Simulation summary

amorphous SiO<sub>2</sub> with 4.1 Si-CH<sub>3</sub> groups/nm², surface C atom (bonded to 4 H; 2.3 Å below the adsorbate-free surface's top heavy atom) beside reacted atomic H (turned into CH4 (with CH3 from the slab, with no bond to the surface)), adsorbed at an areal density of 0.69/nm² | r2SCAN+rVV10 (remark: one small patch, and a learned potential made the glass; other products may be lower) | bond length C-H: 1.09 Å